Calculated properties

According to transition-state theory on r2SCAN+rVV10 with PBEsol's prefactor, a single aluminum adatom at a close-packed step of V(110) (remark: this method missed its lab check on barriers; the program warned about an electronic state; the prefactor is assumed, and may be tenfold off) has a single-path rate of adatom descent at the step via atomic exchange at 25 °C of 2.6e+08 s⁻¹, a single-path rate of adatom descent at the step via atomic exchange at 100 °C of 1.7e+09 s⁻¹, a single-path rate of adatom descent at the step via atomic exchange at 250 °C of 1.4e+10 s⁻¹ and a single-path rate of adatom descent at the step via atomic exchange at 400 °C of 4.4e+10 s⁻¹.